formula  space group  system  method  remark  surface formation energy [J/m^2]
lanthanum rhodium antimonide (LaRhSb₂)  P4/nmm  (101) surface, 12.0-Å-thick slab  HSE06  doubtful: it includes the strain energy of another functional's geometry  0.68
cadmium zinc sulfide (CdZn₂S₃)  Cc  (010) surface, 11.7-Å-thick slab  PET-OMat-S (machine-learned potential)  -  0.38
Cs2Tl3Cl5  C2/m  (010) surface, 4.6 Å film  PBEsol  -  0.10
RuSn  Pm-3m  (110) surface, 4.5 Å film  HSE06  doubtful: it includes the strain energy of another functional's geometry  1.44
RaCrS2  P4/nmm  (001) surface, 9.1 Å film  optPBE-vdW  doubtful: it includes the strain energy of another functional's geometry  0.42
Pb₅SSe₂Te₂  I4mm  (100) surface, 9.3-Å-thick slab  PET-OMat-S (machine-learned potential)  -  0.16
AuAg2  Immm  (100) surface, 5.7 Å film  SevenNet-0 (machine-learned potential)  -  0.87
intermetallic Sc₄ZrRh₅  P4/mmm  (110) surface, 9.1-Å-thick slab  PET-OMat-S (machine-learned potential)  -  1.48
copper vanadium oxide (CuV₂O₆)  P-1  (110) surface, 6.4-Å-thick slab  r²SCAN  -  0.57
tantalum ruthenium oxide (TaRuO₄)  I4₁md  (110) surface, 4.8-Å-thick slab  PBEsol  -  1.57
calcium zinc germanide (Ca₂Zn₃Ge)  Pmc2₁  (110) surface, 7.6-Å-thick slab  LDA  doubtful: it includes the strain energy of another functional's geometry  1.55
Y4Ir2Pd  R-3m  (10-11) surface, 4.1 Å film  PET-OMat-S (machine-learned potential)  -  0.99
intermetallic Ta₃WMo₂  P4/mmm  (101) surface, 9.1-Å-thick slab  PBEsol  -  3.47
indium gallium phosphide (InGaP₂)  R-3m  (11-20) surface, 9.9-Å-thick slab  vdW-DF3-opt2  doubtful: it includes the strain energy of another functional's geometry  0.81
rubidium mercury oxide (Rb₄Hg₂O)  C2/m  (010) surface, 8.5-Å-thick slab  r2SCAN+D3(BJ)-ATM  doubtful: the cells may differ in a second way, such as a distortion that only some of them made, so their differences needn't come from the stated change  0.22
intermetallic AuIn₃  Pmmn  (001) surface, 18.1-Å-thick slab  r²SCAN  -  0.45